With hybrid DFT (HSE06), we obtain for interstitial Ag in wurtzite BeO (P63mc) (remark: a lower state may be missing; the carriers may be the host's own; a charge may not be stable; a further charge may be stable; this method missed its lab check) a max. stable charge state q of 3 e. With LAK on r2SCAN geometries, we obtain for a Ga atom (neighbours O at 1.82, 1.84, 1.88 and 1.89 Å; nearest metal Ga at 2.94 Å; 4.28 Å from the defect) at an O vacancy holding one H (charge 0; as H on metal; the missing O was bonded to 2 Ga and 1 Zn; nearest metals Ga at 1.8 Å, Ga at 2.0 Å, Zn at 2.4 Å, Ga at 3.6 Å and Ga at 3.6 Å) in amorphous GaZnO_x (Ga/Zn = 2/1) (remark: not checked against measurements; a learned potential made the glass; it may ionize in a larger cell; the isotropic part lacks core polarization; this form is never the stable one in HSE06) an isotropic hyperfine parameter for ⁶⁹Ga of 89.0 MHz, a principal value of A(⁶⁹Ga) with the smallest magnitude of 86.0 MHz, a principal ⁶⁹Ga hyperfine coupling constant of intermediate magnitude of 86.0 MHz and a principal value of A(⁶⁹Ga) with the largest magnitude of 96.0 MHz. With DD-r2SCAN + one-dimensional multiphonon theory with HSE06 coupling, we obtain for a substitutional vanadium impurity at the La site in hexagonal La₂O₃ (total magnetic moment 1 μB for q = +1 and 2 μB for q = 0) (remark: from an extrapolated curve; other routes probably dominate; depends on where the coupling is taken; such values missed their lab check badly, and real capture can be far faster) a direct nonradiative multiphonon electron capture cross section at T = 300 K, initial charge state +1 of 3.6e-17 cm². Calculations on intact adsorbed CH2F2 on monoclinic HfO₂(1̄11) hydroxylated to 2.3 bridged and 2.3 terminal OH groups/nm² (surface coverage 0.76 nm⁻²) with r2SCAN on r2SCAN+rVV10 geometries yield a vacuum level (VL) shift due to the adsorbate, referenced to the adsorbate-free surface of -0.20 eV. With HSE06 on r2SCAN geometries, we obtain for a Zn atom (bonded to 4 O; 2.93 Å from the defect) at an O vacancy holding one H (charge +1; as H on metal; the missing O was bonded to 1 Ga and 2 Zn; nearest metals Ga at 1.8 Å, Zn at 1.9 Å, Zn at 2.1 Å, Zn at 2.9 Å and Ga at 3.3 Å) in amorphous In-Ga-Zn oxide (In:Ga:Zn = 2:1:3) (remark: such values missed their lab check; a learned potential made the glass) a ⁶⁷Zn NQCC (C_Q) of 33.4 MHz. With optB86b-vdW, we obtain for a bilayer of MoSiGeN4 (N-Ge-N-Mo-N-Si-N from the bottom) on WSi2N4 sliding from AbBcBbA BcCaCcB to AbBcBbA CaAbAaC stacking (sites lettered from the bottom, anions in capitals, strained to a common lattice) (remark: not checked against measurements; this method probably binds layers somewhat too strongly) an interlayer binding energy (in AbBcBbA BcCaCcB stacking) of 26.78 meV/Å², a sliding barrier (out of AbBcBbA BcCaCcB stacking) of 14.79 meV per unit cell, a sliding barrier per area (out of AbBcBbA BcCaCcB stacking) of 1.989 meV/Å² and a sliding barrier (out of AbBcBbA CaAbAaC stacking) of 9.90 meV per unit cell. Calculations on the reaction HBr(g) → Br(surface) + 1/2 H2(g) on Br-covered InP(110) at a coverage of 12.2 Br atoms/nm², starting from the clean surface (in-plane supercell area: 1.47 nm2) with rev-vdW-DF2//r2SCAN+rVV10 (remark: r2SCAN+rVV10 missed its lab check on metals; a rebuilt layer, which a real surface needn't reach) yield a mean ΔE_rxn from zero up to this coverage of -0.84 eV. With PBEsol on HSE06 geometries, we obtain for a defect pair of a substitutional Sc impurity at the Zr site and H at an interstitial site in baddeleyite (ZrO₂) (charge +1, spin 1/2, about C1 symmetry, nucleus: Sc with 7 O at 2.11 to 2.27 Å and 1 H at 2.28 Å, part of the defect, 2.27 Å from the atom with the most spin) (remark: transition-metal guests' couplings missed their lab check; a lower, rearranged state exists) a ⁴⁵Sc isotropic hfc constant of -7.25 MHz and an axial ⁴⁵Sc HFC parameter b (A∥ = A_iso + 2b) of -0.02 MHz. Calculations on an In atom (bonded to 6 O at 2.06 to 2.48 Å) in amorphous InGaO_x (In/Ga = 1/1) (pristine structure from quench run 5) with HSE06 on r2SCAN geometries (remark: such values missed their lab check, which had only other elements; a learned potential made the glass) yield a ¹¹⁵In C_Q of -156 MHz. With HISS + transition-state theory with a kT/h prefactor, we obtain for the •Si≡Si3 defect near the HfSiO₄/Si(001) interface (0.5 Å into the Si from interface 2, the lower (001) face of Si against HfSiO4, total charge 0, reaction: Si• + HF → Si-F + H) (remark: one path at one site in one model; the released atom ends up bonded, not free; not checked against measurements) a log10 of the forward rate constant (s⁻¹) from the ZPE-corrected barrier at 125 °C of -5.6, a log10 of the forward rate constant (s⁻¹) from the ZPE-corrected barrier at 400 °C of 2.2, a log10 of the reverse-reaction rate per second with zero-point vibrational energy correction, 125 °C of -9.1 and a log10 of the reverse-reaction rate per second with zero-point vibrational energy correction, 400 °C of 0.1. Calculations on cleavage of hydrogen from surface-bound CH₃NH, with CH₂NH and H both staying adsorbed, on NiAl(100) terminated by aluminum with RPBE//rev-vdW-DF2 (remark: the barrier may be too low, as DFT didn't follow the whole path) yield a forward barrier Ea,fwd, referenced to the adsorbed reactant of 1.20 eV. Calculations on interstitial iron close to the interface of SiO₂ with the (001) face of silicon (model 2) (bonded to 4 O (charge +2) or 6 Si (charge -2), 1.5 Å into Si from interface 1) with DFT (r2SCAN) (remark: one site in one model; includes a wider rearrangement of the stack; its rebonding leaves an atom further out short of a bond; the defect moves or rebonds away from this site) yield a U_eff (q = -1) of 0.13 eV. With LAK on r2SCAN geometries, we obtain for an O atom (of a hydroxyl; neighbours In at 2.21 Å (which has 6 O), In at 2.25 Å (6 O), In at 2.30 Å (6 O); H at 1.018 Å; 1.02 Å from the defect) at interstitial H (charge +1; as a hydroxyl; nearest metals In at 2.5 Å, In at 2.6 Å, In at 2.6 Å, In at 2.7 Å and Ga at 2.8 Å) in amorphous In-Ga-Zn oxide (In:Ga:Zn = 4:1:1) (remark: such values missed their lab check; a learned potential made the glass) a ¹⁷O QCC (C_Q) of -3.92 MHz and an EFG asymmetry parameter η of 0.58. Calculations on an In atom (neighbours O at 2.09, 2.10, 2.14, 2.26 and 2.35 Å; nearest metal Ga at 3.08 Å; 2.47 Å from the defect) at an O vacancy holding one H (charge 0; as H on metal; the missing O was bonded to 1 In and 2 Ga; nearest metals Ga at 1.8 Å, Ga at 1.9 Å, In at 2.5 Å, In at 3.3 Å and Ga at 3.4 Å) in amorphous InGaO_x (In/Ga = 1/2) with LAK on r2SCAN geometries (remark: not checked against measurements; a learned potential made the glass; the isotropic part lacks core polarization; this form is never the stable one in HSE06) yield an A_iso(¹¹⁵In) of 550 MHz, a smallest-magnitude principal value of the ¹¹⁵In hyperfine tensor of 510 MHz, a principal ¹¹⁵In hyperfine coupling constant of intermediate magnitude of 512 MHz and a largest-magnitude principal value of the ¹¹⁵In hyperfine tensor of 627 MHz. Calculations on B on Al's site next to Hf on Al's site in wurtzite AlN (P63mc) (charge -1, atom: B with 3 N at 1.66 to 1.67 Å, 1 Al at 2.32 Å and 1 Hf at 2.35 Å, part of the defect) with r2SCAN ΔSCF (remark: such values missed their lab check, which had only other elements; the ground state's spin is unsure) yield a ΔEB(B 1s) relative to B_Al (q = 0) of -2.80 eV, an initial-state component of the B 1s XPS chemical shift, referenced to boron substituting for aluminum in the 0 charge state of -2.31 eV and a core-hole screening contribution to the B 1s binding-energy shift with respect to substitutional B_Al with charge 0 of -0.49 eV. With RPBE//rev-vdW-DF2, we obtain for the decomposition (CH₃)₂NNH₂* → N(CH₃)₂* + NH₂* at 1.7 PhEt nm⁻² precoverage on Mo(110) (1.75 nm² cell, PhEt: ethylbenzene) (remark: the search may have missed a lower arrangement of the layer; the clean surface's cell may differ in width) a coverage-induced shift of the transition-state energy from its clean-surface value, both relative to the gas phase of 0.89 eV.